At the r2SCAN with semicore states level, an O atom (bonded to 1 In, 1 Ga and 1 Zn at 1.83 to 2.18 Å) in low-density non-crystalline InGaZnO₄ (mass density 5.53 g/cm³) (pristine structure from quench run 3) (remark: such values missed their lab check; a learned potential made the glass) shows an electric quadrupole coupling constant C_Q of the O-17 nucleus of 4.47 MHz.